First-principles data

* Zn3Al2Sn3N8 (P-4), Ga substituting for Al (site 2 of 2), 1 in 4: HSE06 (remark: doubtful: it includes the strain energy of another functional's geometry) substitutional energy 1.89 eV
* InAl2As3 (Cc), B substituting for Al (BAl) (site 1 of 2), 1 out of 12: r²SCAN+rVV10 (remark: doubtful: it includes the strain energy of another functional's geometry) substitutional energy 2.19 eV
* Sr2SnO4 (P42/ncm), Au substituting for Sn, 1 in 4: HSE06 (remark: doubtful) substitutional energy 6.58 eV
* pyrite-type PdN2, Pt substituting for Pd (PtPd), 1 out of 16: optB86b-vdW (remark: doubtful: it includes the strain energy of another functional's geometry) substitutional energy 0.30 eV
* scheelite-type ScVO4, Ta substituting for vanadium (Ta_{V}), 1 out of 8: PBEsol substitutional energy -1.46 eV
* Zr6RhBi2 (P-62m), Ge substituting for Bi (GeBi), 1 out of 6: r2SCAN substitutional energy -0.68 eV
* L21 MnCo2Ge, Zn substituting for Mn (ZnMn), 1 out of 8: PET-OMat-S (machine-learned potential) substitutional energy 0.54 eV
* Y3NiIn2Ga3 (P31m), Zn substituting for Ga (ZnGa), 1 out of 9: r2SCAN substitutional energy 0.27 eV
* Ru2CoCu4Al (R3m), Mn substituting for Ru (MnRu) (next to 3 Al, 1 Co, 7 Cu and 3 Ru), 1 out of 8: r2SCAN substitutional energy -0.39 eV
* YNi2Zn3 (P6/mmm), Sr substituting for Y, 1 in 6: r²SCAN+SOC substitutional energy 1.31 eV
* Ag6Al5 (Cm), Pb substituting for Al (PbAl) (next to 4 Ag and 8 Al), 1 out of 15: PET-MAD-S 1.6 (machine-learned potential) substitutional energy 1.15 eV
* half-Heusler HfIrSb (F-43m), Nb substituting for Hf, 1 in 16: HSE06 (remark: doubtful: it includes the strain energy of another functional's geometry) substitutional energy 2.40 eV
* Sr2CoPdN (P4/mmm), K substituting for Sr (KSr), 1 out of 12: r²SCAN+rVV10+SOC (remark: doubtful: it includes the strain energy of another functional's geometry) substitutional energy 1.85 eV
* SiC (P3m1), Ni substituting for Si (NiSi) (site 5 of 5), 1 out of 35: r2SCAN substitutional energy 4.37 eV
* Pt5PdSe12 (C2/m), Br substituting for Se (BrSe) (site 4 of 4), 1 out of 24: LDA (remark: doubtful: it includes the strain energy of another functional's geometry) substitutional energy -0.01 eV
* SnSSe (F-43m), Br substituting for S (BrS), 1 out of 16: r²SCAN+D3(BJ)+SOC (remark: doubtful: it includes the strain energy of another functional's geometry) substitutional energy -0.39 eV